{"compound": "P21/c-HfO₂", "system": "clamped to the polar phase's (111) plane at -1% biaxial strain, in its own lowest orientation", "method": "LDA", "remark": "not checked against measurements; the monoclinic phase is strongly distorted", "energy relative to the polar Pca21 film [meV per formula unit]": 41.3}